When La3GaO in C2/m is calculated with r2SCAN+rVV10, the elastic stiffness C46 is 5.9 GPa. When BCo3Zr in Pm-3m, no. 221 is calculated with DFT (r2SCAN), the 400–700 nm absorption cross section per volume of a sphere in water in the small-particle limit is 11 μm²/μm³ and the 700–1350 nm absorption cross section per volume of a sphere in water in the small-particle limit is 3.7 μm²/μm³. We ran DFT (r2SCAN) on TiRuIr2 in P4/mmm and found that its perceptual lightness L* is 82, its color coordinate a* is 0.00, its CIE b* is -6 and its C* is 6. When Ca2CuAl7 in P-4m2 is calculated with DFT (r2SCAN), the E_f is -0.24 eV atom⁻¹. When O8SnV2W in Cmmm, no. 65 is calculated with r2SCAN+U, the electric field gradient V_zz at W is -21.5 ×10²¹ V/m² and the tungsten electric field gradient (EFG) asymmetry parameter is 0.57. We ran r2SCAN+U on Rb7SmFe6O2(PO4)8 in P-1 and found that its volume is 14.8 Å3/atom. When BeF5Y in C2/c, no. 15 is calculated with hybrid DFT (HSE06), the calculated smallest direct band-gap energy E_g,dir is 9.88 eV and the calculated band gap with SOC is 9.84 eV. We ran DFT (r2SCAN) on ClNaO2Se in P21/m, no. 11 and found that its density of states effective mass for electrons is 2.3 m₀, its effective conduction band density of states (300 K) is 8.8e+19 per cm³, its gap to the next-higher conduction band is 1.56 eV, its effective mass (holes) is 4.0 m₀, its hole density-of-states effective mass is 7.6 m₀ and its effective density of states in the valence band at room temperature is 5.3e+20 per cm³. When Bi6O16S2Zn in C2, no. 5 is calculated with DFT (r2SCAN), the electric field gradient V_zz at Zn is -16.0 ×10²¹ V/m², the zinc electric field gradient (EFG) asymmetry parameter is 0.05, the Zn quadrupolar coupling magnitude is 47.3 MHz, the frequency of the uppermost Zn NQR line is 14.2 MHz, the electric field gradient V_zz at S is -1.93 ×10²¹ V/m² and the sulfur electric field gradient (EFG) asymmetry parameter is 0.74. When indium monoselenide in I4/mmm, no. 139 is calculated with DFT (r2SCAN), the free-carrier plasma frequency is 0.65 eV, the rms Fermi velocity ⟨v_F²⟩^(1/2) is 3.21 ×10⁵ m/s, the ρ_0λ product is 400 ×10⁻¹⁶ Ω m², the minimum plasma frequency is 0.56 eV, the maximum plasma frequency is 0.80 eV and the electrical resistivity times electron mean free path (ρ·λ) for transport along the best axis is 286 ×10⁻¹⁶ Ω m². When CrCuS4Zr in Cm, no. 8 is calculated with r2SCAN shifted to the HSE06 gap, the calculated energy difference ΔE (absorption onset minus band gap) is 0.32 eV, the direct optical absorption onset E_onset at 10 μm⁻¹ is 1.90 eV, the absorption coefficient at 589 nm from direct transitions is 15 per μm and the theoretical maximum power conversion efficiency of a 0.5 μm thick solar cell from direct absorption is 22.0 %. When AuBr2Cs in R-3m, no. 166 is calculated with r2SCAN+rVV10, the Br quadrupolar coupling magnitude is 270 MHz and the frequency of the uppermost Br NQR line is 135 MHz.